Simulation summary

SCAN+rVV10 predicts that LiCo2GaS4 (I-42m) (remark: doubtful: it includes the strain energy of another functional's geometry) has a formation energy of -0.88 eV/atom. LDA gives Sn2GeSi (I-42d) a formation energy of 0.09 eV/atom. PET-OMat-S (machine-learned potential) predicts that SrMgNI (P-6m2) has a formation energy of -0.89 eV/atom. LDA gives CsLuScF7 (Amm2) (remark: doubtful: it includes the strain energy of another functional's geometry) a formation energy of -4.01 eV/atom. PBEsol gives Ir2CoGa (P4/mmm) (remark: not the ground state) a formation energy of -0.09 eV/atom. SOGGA gives V2CN (Amm2) a formation energy of -0.61 eV/atom. PBEsol predicts that In4P3As (R-3m) has a formation energy of -0.04 eV/atom. r2SCAN+rVV10 predicts that LaCo2PbSi (I4mm) has a formation energy of -0.32 eV/atom. r2SCAN-L predicts that NbNiSn (P63/mmc) (remark: doubtful: it includes the strain energy of another functional's geometry) has a formation energy of -0.15 eV/atom. r2SCAN predicts that HgSnCl6 (R-3) has a formation energy of -0.95 eV/atom. PET-OMAD-S (machine-learned potential) predicts that Ta2Pd (P4/nmm) has a formation energy of -0.26 eV/atom. SevenNet-l3i5 (machine-learned potential) predicts that LiLaTe2 (R-3m) has a formation energy of -1.39 eV/atom. r2SCAN gives KCuH2 (I-42d) a formation energy of -0.15 eV/atom. PBEsol predicts that Pt6Al2B (Fm-3m) has a formation energy of -0.58 eV/atom. RPA@PBEsol gives CsCl-type CoSi (remark: doubtful: it includes the strain energy of another functional's geometry) a formation energy of -0.23 eV/atom. When CoSi (FeSi type, P213) is measured, the formation enthalpy is -24 kcal/mol, or -0.52 eV/atom. RPA@r2SCAN gives ZrV5O3 (P31m) a formation energy of -1.35 eV/atom. MACE-MPA-0 (machine-learned potential) predicts that HfInSe (P4/nmm) has a formation energy of -0.57 eV/atom. PET-MAD-S 1.6 (machine-learned potential) gives Sn3S3Se2Te (P3m1) (remark: doubtful: it includes the strain energy of another functional's geometry) a formation energy of -0.38 eV/atom. PBEsol gives CaLu2O4 (Fd-3m) a formation energy of -3.42 eV/atom. HSE06 gives Y3LuGa2B2 (Cm) a formation energy of -0.40 eV/atom. PBEsol gives ScZrN2 (R-3m) a formation energy of -2.04 eV/atom. PET-MAD-S 1.6 (machine-learned potential) predicts that Sc3Zn2Ga (P-3m1) has a formation energy of -0.52 eV/atom. r2SCAN gives MgSn2Sb2 (Cmc21) a formation energy of -0.02 eV/atom. SevenNet-0 (machine-learned potential) predicts that KAgZn3SO3 (Cm) has a formation energy of -1.02 eV/atom.